| Compound | Case | Functional | Remark | ΔE relative to P31c [meV/atom] |
|---|---|---|---|---|
| beta-Si3N4 | started as P63 | revPBE | doubtful: it includes the strain energy of another functional's geometry | 1.25 |
| spinel Sn3N4 | - | RPBE | doubtful: it includes the strain energy of another functional's geometry | -67.81 |
| spinel Ge3N4 | - | PET-OMat-S (machine-learned potential) | - | 113.8 |